Calculated properties

Crystal & Theory & Crystallographic density D$_x$ [g/cm3] & Energy relative to the most stable decomposition products [meV/atom] & Cohesive energy per atom [eV atom⁻¹] & measured \\
\hline
o′-phosphorus(V) oxide & r²SCAN+rVV10 & 2.77 & 32 & 5.18 & density 2720 kg/m³ (layer form); P4O10 (phase not stated): cohesive energy 6734.3 kJ/mol (298 K) \\